We ran ωB97X-D3(BJ) on the gas-phase protolysis Sn(CH3)4 + HBr → Sn(CH3)3Br + CH4 and found that its distance between the Sn and C atoms of the reacting bond in the first reactant is 2.14 Å, its Mayer bond order in reactant 1 of the Sn–C bond involved in the reaction is 1.02, its Hirshfeld charge of Sn in the first reactant is 0.52 e, its second reactant's reacting H–Br bond length is 1.42 Å and its H-Br Mayer BO (reacting bond, reactant 2) is 0.99.
We ran ωB97X-D3(BJ) on the first-order saddle point on the gas-phase ligand-exchange pathway from In(CH3)3 + SnCl4 to In(CH3)2Cl + Sn(CH3)Cl3 (singlet reaction channel) and found that its length of the forming Sn–C bond is 2.85 Å and its Mayer bond index for the forming Sn-C bond is 0.29.
We ran ωB97X-D3(BJ) on the transition state of the gas-phase ligand exchange Sn(CH3)4 + SiH2Cl2 → Sn(CH3)3Cl + SiH2ClCH3 (singlet path) and found that its breaking Sn–C bond length is 2.34 Å, its Mayer bond index of the breaking Sn···C bond is 0.50, its breaking Si–Cl bond length is 2.24 Å, its Mayer bond index of the breaking Si···Cl bond is 0.85, its length of the forming Sn–Cl bond is 3.42 Å and its Mayer bond index for the forming Sn-Cl bond is 0.09.
We ran ωB97X-D3(BJ) on the first-order saddle point on the gas-phase ligand-exchange pathway from SnH(CH3)3 + SiH4 to SnH2(CH3)2 + SiH3CH3 (singlet reaction channel) and found that its breaking Sn–C bond length is 2.54 Å, its Mayer bond index of the breaking Sn···C bond is 0.38, its breaking Si–H bond length is 1.58 Å, its Mayer bond index of the breaking Si···H bond is 0.57, its length of the forming Sn–H bond is 1.92 Å and its Mayer bond index for the forming Sn-H bond is 0.32.